First-principles data

We ran HSE06 on the (110) surface of Eu2RuH6 [Fm-3m] (5.2 Å film) and found that its calculated band gap is 1.7 eV.
We ran PBEsol on tetragonal MnIr4 [I4/m] (remark: not the ground state) and found that its bulk modulus B0 is 308 GPa.
When MgVF6 [R-3] is calculated with r2SCAN (remark: doubtful: the cells may differ in a second way, such as a distortion that only some of them made, so their differences needn't come from the stated change), the electronic density of states near the Fermi level (within about 0.4 eV) is 0.363 states/eV per atom.
We ran PBEsol on trigonal BaRuV2O8 [P-3m1] and found that its single-crystal elastic constant C13 is 43.93 GPa, its single-crystal elastic constant C33 is 93.94 GPa, its single-crystal elastic constant C44 is 29.64 GPa, its maximum atom-resolved spin moment is 1.084 μ_B, its νH is 0.331 and its longitudinal wave speed cL in a polycrystal is 5.189 km/s.
We ran PBEsol on orthorhombic V2MoB4 [Immm] and found that its electronic density of states near the Fermi level (within about 0.2 eV) is 0.397 states/eV per atom, its Voigt–Reuss–Hill shear modulus is 233.3 GPa, its Young's modulus E in the Hill approximation is 558.4 GPa, its νH is 0.197, its longitudinal wave speed cL in a polycrystal is 9.713 km/s and its S-wave velocity of the polycrystalline material is 5.969 km/s.
We ran r2SCAN on Ti substituting for Ta in Ta2Ir2Au [P4/mbm] (12.5% Ti) and found that its unit-cell edge length a is 7.571 Å, its c lattice constant is 2.929 Å, its average of the 12 shortest interatomic distances from the doping site is 2.877 Å and its relative change in mean atomic volume is -0.648 %.
When the (100) tetragonal BaMg2Sn2 surface [P4/nmm] (slab thickness = 4.9 Å) is calculated with HSE06 (remark: doubtful), the electronic density of states near the Fermi level (within about 0.2 eV) is 0.352 states/eV per atom.
When substitutional As on the S site (AsS) in trigonal Pt2SSeTe2 [P-3m1] (site fraction 1/6) is calculated with rev-vdW-DF2, the electronic density of states near the Fermi level (within about 0.4 eV) is 0.382 states/eV per atom.
When the (110) surface of CrMnIrSi [F-43m] (4.1 Å film) is calculated with vdW-DF-cx, the electronic density of states near the Fermi level (within about 0.2 eV) is 0.950 states/eV per atom, the spin polarisation in the vicinity of the Fermi level is 5.37 % and the maximum atom-resolved spin moment is 4.030 μ_B.
We ran r2SCAN on the (010) monoclinic Rb2CaZn2S4 surface [C2/m] (slab thickness = 4.0 Å) and found that its conduction band minimum below the vacuum level is 1.5 eV.
When a two-dimensional (2D) nanosheet of rhombohedral TiTe2 (titanium ditelluride) [R-3m] (1-layer) is calculated with r2SCAN+D3(BJ), the electronic density of states near the Fermi level (within about 0.2 eV) is 0.416 states/eV per atom.
We ran LDA on substitutional vanadium on the Zr site in monoclinic ZrSnS4 [P21] (site fraction 1/4) (remark: doubtful: it includes the strain energy of another functional's geometry) and found that its substitution energy is 3.0 eV.
When substitutional Cr on the Co site (CrCo) in Heusler TiCo2Al (site fraction 1/16) is calculated with PBEsol+DMFT, the highest long-lived on-site d-electron moment in the paramagnetic (PM) phase is 1.605 μ_B and the maximum instantaneous local moment of a d shell is 2.425 μ_B.
We ran vdW-DF2 on Te substituting for S (site 5 of 5) in HgZn5S5Se [P3m1] (1 in 20) (remark: doubtful: it includes the strain energy of another functional's geometry) and found that its substitution energy is 1.2 eV.
When a two-dimensional (2D) nanosheet of monoclinic Ta2ReS5Se [Cm] (number of layers: 2) is calculated with LDA, the electronic density of states near the Fermi level (within about 0.2 eV) is 0.403 states/eV per atom.
We ran MS-PBEl on C substituting for N (next to 2 Mg, 3 Nb and 1 Sc) in MgScNb2N4 [P2/m] (1 in 16) (remark: doubtful: it includes the strain energy of another functional's geometry) and found that its substitution energy is 1.3 eV.
When substitutional Sn on the Al site (SnAl) in orthorhombic Ga3AlPSb3 [Pmm2] (site fraction 1/4) is calculated with PBEsol, the calculated energy gap between occupied and unoccupied states is 0.000 eV.
When the (11-20) surface of AgCu4Al3 [P3m1] (6.8 Å film) is calculated with HISS (remark: doubtful: it includes the strain energy of another functional's geometry), the surface energy is 1.1 J/m2.
We ran PBEsol on tetragonal YScAs [P4/nmm] and found that its formation energy from the elements is -1.1 eV per atom.
We ran r2SCAN on the (10-10) rhombohedral RhCu5 surface [R32] (slab thickness = 7.6 Å) and found that its electronic density of states near the Fermi level (within about 0.2 eV) is 0.474 states/eV per atom.
When a (11-20)-oriented surface of rhombohedral KAsF6 (potassium hexafluoroarsenate) [R-3m] (slab thickness = 7.5 Å) is calculated with r2SCAN, the calculated minimum direct energy gap is 6.716 eV.
When tetragonal BaMnFeAs2 [I-4m2] is calculated with WC, the net magnetization is 1.2 μ_B/atom.
When monoclinic LaPd [P21/m] is calculated with HSEsol, the average volume per atom is 25 Å³/atom.
When substitutional Sr on the Y site (SrY) (site 3 of 3) in tetragonal MgY3Ag4 [P4/mmm] (site fraction 1/12) is calculated with PBEsol, the electronic density of states near the Fermi level (within about 0.4 eV) is 0.732 states/eV per atom.
We ran MS-PBEl on Cs2K4I5Br [Amm2] (remark: doubtful: it includes the strain energy of another functional's geometry) and found that its formation energy from the elements is -1.6 eV per atom.
When the (110) monoclinic Mg4Pt2Ga3 surface [C2/m] (slab thickness = 8.1 Å) is calculated with WC, the calculated band gap is 0.0 eV.
When a neutral C interstitial (C_i) in hexagonal MgLaSn [P63/mmc] (36-site supercell, all Δμ = 0 relative to the elemental phases) is calculated with HSE06 (remark: doubtful: it includes the strain energy of another functional's geometry), the defect formation enthalpy ΔHf is 1.9 eV.
When WC-type niobium mononitride is calculated with revTPSS, the electronic density of states near the Fermi level (within about 0.4 eV) is 0.145 states/eV per atom.
We ran r2SCAN on substitutional Se on the Cl site (Se_Cl) in orthorhombic BaVO3Cl [Pnma] (site fraction 1/8) and found that its total magnetization of the cell is 1 μ_B and its maximum atom-resolved spin moment is 0.707 μ_B.
When the (11-20) hexagonal SrAuBi surface [P-6m2] (slab thickness = 11.9 Å) is calculated with PBEsol, the electronic density of states near the Fermi level (within about 0.2 eV) is 0.356 states/eV per atom.
When orthorhombic BaSrLa2V2O8 [Amm2] is calculated with MACE-MPA-0 (machine-learned potential) (remark: doubtful: the cell and its end members may not have kept one structure), the mixing energy relative to SrLaVO4 and BaLaVO4 in the Cmcm structure is 4.188 meV atom⁻¹.
When substitutional Bi on the vanadium site (Bi_V) in cubic hafnium pyrovanadate [Pa-3] (site fraction 1/8) is calculated with PBEsol, the calculated largest gap near EF is 1.787 eV and the calculated energy gap between occupied and unoccupied states is 1.787 eV.